DFT results

Calculations on the reaction SiBrI3* → SiI3* + Br* on Si-terminated HfSi(210) (axes b < c < a) with rev-vdW-DF2 (remark: this method missed its lab check; it probably has a faster way to split; a reactant or product has no intact minimum) yield a transition-state level on the energy profile, with the gas-phase reactant as zero of -3.28 eV. With RPBE//rev-vdW-DF2, we obtain for the reaction Ni(CH<sub>2</sub>CHCH<sub>2</sub>)<sub>2</sub>* → Ni(CH<sub>2</sub>CHCH<sub>2</sub>)(CH<sub>2</sub>CCH<sub>2</sub>)* + H* on Ni-terminated δ-Ni<sub>2</sub>Si(100) (axes b < a < c) precovered with 2.9 N(CH<sub>3</sub>)<sub>2</sub> per nm² (periodic surface cell of 1.05 square nanometres) (remark: the layer rearranges into a higher form than its reference, and a lower one may exist) a transition-state level on the energy profile, with the gas-phase reactant as zero of 1.83 eV. With r2SCAN+rVV10//rev-vdW-DF2, we obtain for the reaction N2H4* → NH2NH* + H* on Rh(111) precovered with 1.3 hfac per nm² (1.57 nm² cell, hfac: hexafluoroacetylacetonate) (remark: the same calculation in rev-vdW-DF2 missed its lab check on clean surfaces' barriers; any barrier to entering the layer is left out; the slab's lower magnetic state isn't used) a transition-state level on the energy profile, with the gas-phase reactant as zero of -1.22 eV. With r2SCAN+rVV10//rev-vdW-DF2, we obtain for the fragmentation of adsorbed Si<sub>3</sub>H<sub>8</sub> into adsorbed SiH<sub>3</sub>SiH<sub>2</sub>SiH<sub>2</sub> and one hydrogen adatom on the Si-terminated (111) face of C54 TiSi<sub>2</sub> precovered with bromine at an areal density of 8.8 atoms/nm² (periodic surface cell of 1.36 square nanometres) (remark: the same calculation in rev-vdW-DF2 missed its lab check on clean surfaces' barriers; the layer has a lower arrangement that the search missed; the surface itself rearranges; counts from the reactant's rearranged layer; the top may be too high, as its layer is in a higher form than the reactant's; the search may have missed a lower arrangement of the layer; may include a further rebuilding of the surface; the layer is metastable) a transition-state level on the energy profile, with the gas-phase reactant as zero of 2.04 eV. With RPBE//rev-vdW-DF2, we obtain for the elementary step Si(CH<sub>3</sub>)<sub>3</sub>(N(C(CH<sub>3</sub>)(NCH<sub>3</sub>))(CH<sub>3</sub>))(ads) → Me-amd(ads) + Si(CH<sub>3</sub>)<sub>3</sub>(ads) on the Ni(111) surface (Me-amd: N,N'-dimethylacetamidinate) a transition-state level on the energy profile, with the gas-phase reactant as zero of 2.12 eV. Calculations on the CH<sub>3</sub>CH(CH<sub>3</sub>)OH* → CH<sub>3</sub>CH(CH<sub>3</sub>)O* + H* step on the (0001) facet of Ru precovered with 1.3 DMPD per nm² (1.59 nm² cell, dmpd: 2,4-dimethylpentadienyl) with RPBE//rev-vdW-DF2 (remark: any barrier to entering the layer is left out) yield a transition-state level on the energy profile, with the gas-phase reactant as zero of 0.89 eV. With RPBE//rev-vdW-DF2, we obtain for the reaction TiCl4* → TiCl3* + Cl* on Al-terminated γ-TiAl(110) precovered with 8.8 Cl per nm² (periodic surface cell of 1.37 square nanometres) (remark: the layer has a lower arrangement that the search missed; the surface itself rearranges; the layer rearranges into a higher form than its reference, and a lower one may exist; the search may have missed a lower arrangement of the layer; may include a further rebuilding of the surface; the layer is metastable; only an estimate, as no saddle converged) a transition-state level on the energy profile, with the gas-phase reactant as zero of 4.75 eV. With rev-vdW-DF2, we obtain for the elementary step RuCl4(ads) → RuCl3(ads) + Cl(ads) on CsCl-structured RuSi(110) terminated by both Ru and Si, at CH3 precoverage of 7.2 nm⁻² (simulation cell of 0.97 nm² in the surface plane) (remark: this method missed its lab check on clean surfaces' barriers; the saddle has no imaginary mode on a rigid slab; the surface itself rearranges; the layer rearranges into a higher form than its reference, and a lower one may exist) a transition-state level on the energy profile, with the gas-phase reactant as zero of -1.06 eV and a ΔE<sub>TS</sub> relative to the clean surface (gas-phase reference for both) of 2.92 eV. Calculations on the splitting of surface-bound MoBr<sub>4</sub> into adsorbed MoBr<sub>3</sub> and one bromine adatom on the silicon-terminated (110) face of Mo<sub>3</sub>Si precovered with 14.8 hydrogen atoms per square nanometer (periodic surface cell of 1.35 square nanometres) with RPBE//rev-vdW-DF2 (remark: the layer rearranges into a higher form than its reference, and a lower one may exist) yield a transition-state level on the energy profile, with the gas-phase reactant as zero of -0.62 eV and a ΔE<sub>TS</sub> relative to the clean surface (gas-phase reference for both) of 0.80 eV. Calculations on the reaction Ir(MeCp)(cod)* → Ir(cyclo[C(CH2)CHCHCHCH])(cod)* + H* on Ir(111) precovered with 5.6 NH per nm² (1.61 nm² cell, cod: 1,5-cyclooctadiene) with r2SCAN+rVV10//rev-vdW-DF2 (remark: the same calculation in rev-vdW-DF2 missed its lab check on clean surfaces' barriers; the layer has a lower arrangement that the search missed; the barrier may be too high, as the path starts above the reactants' lowest state; the search may have missed a lower arrangement of the layer; any barrier to entering the layer is left out) yield a transition-state level on the energy profile, with the gas-phase reactant as zero of -0.22 eV. With optB88-vdW//rev-vdW-DF2, we obtain for the reaction Si2H6* → 2 SiH3* on Mo(110) precovered with 1.7 (CH3)3CN per nm² (1.75 nm² cell) (remark: the same calculation in rev-vdW-DF2 missed its lab check on clean surfaces' barriers; the path may rise further; only an estimate, as no saddle converged; further bonds break past the saddle) a transition-state level on the energy profile, with the gas-phase reactant as zero of 0.05 eV. With RPBE//rev-vdW-DF2, we obtain for the splitting of surface-bound SiH<sub>2</sub>I<sub>2</sub> into adsorbed SiH<sub>2</sub>I and one iodine adatom on the silicon-terminated (10-12) face of TaSi<sub>2</sub> precovered with 9.2 chlorine atoms per square nanometer (periodic surface cell of 1.53 square nanometres) (remark: the layer has a lower arrangement that the search missed; the barrier may be too high, as the path starts above the reactants' lowest state; the surface itself rearranges; counts from the reactant's rearranged layer; the top may be too high, as its layer is in a higher form than the reactant's; may include a further rebuilding of the surface; the layer is metastable; DFT didn't follow the whole path) a transition-state level on the energy profile, with the gas-phase reactant as zero of 4.04 eV. Calculations on the splitting of surface-bound SiH<sub>4</sub> into adsorbed SiH<sub>3</sub> and one hydrogen adatom on the silicon-terminated (111) face of CoSi<sub>2</sub> precovered with 9.9 chlorine atoms per square nanometer (periodic surface cell of 1.12 square nanometres) with RPBE//rev-vdW-DF2 (remark: the layer has a lower arrangement that the search missed; the surface itself rearranges; the layer rearranges into a higher form than its reference, and a lower one may exist; may include a further rebuilding of the surface) yield a transition-state level on the energy profile, with the gas-phase reactant as zero of 2.13 eV. Calculations on hydrogen transfer to the surface (Si<sub>2</sub>H<sub>6</sub>* → SiH<sub>3</sub>SiH<sub>2</sub>* + H*) on Si-terminated NiSi<sub>2</sub>(111) with an initial Si adatom density of 15.6 nm⁻² (periodic surface cell of 1.15 square nanometres) with RPBE//rev-vdW-DF2 yield a transition-state level on the energy profile, with the gas-phase reactant as zero of 1.10 eV. Calculations on the reaction Sc(Me-amd)Cp2* → Sc(CH3NC(CH3)NCH2)Cp2* + H* on Sc/Si-terminated ScSi(010) (axes c < a < b) (Me-amd: N,N'-dimethylacetamidinate) with rev-vdW-DF2 (remark: this method missed its lab check; further bonds break past the saddle) yield a transition-state level on the energy profile, with the gas-phase reactant as zero of -1.58 eV. Calculations on W(CH<sub>3</sub>)<sub>6</sub>* dissociation into W(CH<sub>2</sub>)(CH<sub>3</sub>)<sub>5</sub>* and H* on the Si-terminated (112) surface of tetragonal WSi<sub>2</sub> with 18.5 preadsorbed W atoms per nm² (periodic surface cell of 1.24 square nanometres) with rev-vdW-DF2 (remark: this method missed its lab check on clean surfaces' barriers; the layer is metastable; only an estimate, as no saddle converged; further bonds break past the saddle) yield a transition-state level on the energy profile, with the gas-phase reactant as zero of -4.76 eV. With optB88-vdW//rev-vdW-DF2, we obtain for the reaction AlCl3* → AlCl2* + Cl* on Al-terminated RuAl(100) precovered with 2.5 Me-amd per nm² (1.61 nm² cell, Me-amd: N,N'-dimethylacetamidinate) (remark: the same calculation in rev-vdW-DF2 missed its lab check on clean surfaces' barriers; the barrier may be too high, as the path starts above the reactants' lowest state; the saddle has no imaginary mode on a rigid slab) a transition-state level on the energy profile, with the gas-phase reactant as zero of -2.02 eV. With RPBE//rev-vdW-DF2, we obtain for the reaction Al(dmap)(CH3)2* → Al(CH3)2* + dmap* on Cu(111) (dmap: 1-dimethylamino-2-propoxide) (remark: DFT didn't follow the whole path) a transition-state level on the energy profile, with the gas-phase reactant as zero of 2.02 eV. With rev-vdW-DF2, we obtain for the reaction Cu(Me-amd)* → Cu* + Me-amd* on Al-terminated θ-CuAl2(001) precovered with 2.7 CH3CH(CH2)CH3 per nm² (1.46 nm² cell, Me-amd: N,N'-dimethylacetamidinate) (remark: this method missed its lab check on clean surfaces' barriers; the saddle has no imaginary mode on a rigid slab; the surface itself rearranges; the search may have missed a lower arrangement of the layer) a transition-state level on the energy profile, with the gas-phase reactant as zero of -4.34 eV. With r2SCAN+rVV10//rev-vdW-DF2, we obtain for SiH<sub>3</sub>CH<sub>3</sub>(ad) → SiH<sub>2</sub>CH<sub>3</sub>(ad) + H(ad) on Ni/Si-terminated NiSi(111) precovered with CH<sub>3</sub> at 5.2 × 10¹⁴ cm⁻² (periodic surface cell of 1.16 square nanometres) (remark: the same calculation in rev-vdW-DF2 missed its lab check on clean surfaces' barriers; any barrier to entering the layer is left out; DFT didn't follow the whole path) a transition-state level on the energy profile, with the gas-phase reactant as zero of 0.14 eV. Calculations on Ni(iPr-amd)2* → Ni(CH<sub>3</sub>CH(CH<sub>2</sub>)NC(CH<sub>3</sub>)NCH(CH<sub>3</sub>)CH<sub>3</sub>)(iPr-amd)* + H* on the mixed Al/Ni-terminated NiAl(110) surface bearing 1.8 CH<sub>3</sub>CH(CH<sub>2</sub>)CH<sub>3</sub> per nm² (1.64 nm² cell, iPr-amd: N,N'-diisopropylacetamidinate) with rev-vdW-DF2 (remark: this method missed its lab check on clean surfaces' barriers; any barrier to entering the layer is left out) yield a transition-state level on the energy profile, with the gas-phase reactant as zero of -0.71 eV. With optB88-vdW//rev-vdW-DF2, we obtain for the splitting of surface-bound Ta(CH<sub>3</sub>)<sub>3</sub>Cl<sub>2</sub> into adsorbed Ta(CH<sub>3</sub>)<sub>3</sub>Cl and one chlorine adatom on the aluminum-terminated (110) face of Al<sub>3</sub>Ta precovered with 17.9 tantalum atoms per square nanometer (periodic surface cell of 1.4 square nanometres) (remark: the same calculation in rev-vdW-DF2 missed its lab check on clean surfaces' barriers) a transition-state level on the energy profile, with the gas-phase reactant as zero of -5.14 eV. With RPBE//rev-vdW-DF2, we obtain for the reaction SiH3Cl* → SiH3* + Cl* on Si-terminated NbSi2(10-12) precovered with 16.3 F per nm² (1.53 nm² cell) (remark: the layer has a lower arrangement that the search missed; the barrier may be too high, as the path starts above the reactants' lowest state; the saddle has no imaginary mode on a rigid slab; the surface itself rearranges; the layer rearranges into a higher form than its reference, and a lower one may exist; may include a further rebuilding of the surface) a transition-state level on the energy profile, with the gas-phase reactant as zero of 4.69 eV. With r2SCAN+rVV10//rev-vdW-DF2, we obtain for the reaction Mo(C6H6)2* → Mo(cyclo[CCHCHCHCHCH])(C6H6)* + H* on Si-terminated hexagonal MoSi2(10-11) (remark: the same calculation in rev-vdW-DF2 missed its lab check) a transition-state level on the energy profile, with the gas-phase reactant as zero of -0.14 eV.